Computed values

Within rev-vdW-DF2, a substitutional Mg impurity at a lattice site 5.2 Å beneath the (111) surface of Mo (remark: this method missed its lab check on pure metals) is found to have a substitution energy (Mg taken from solid Mg, Mo returned to solid Mo) of 1.28 eV.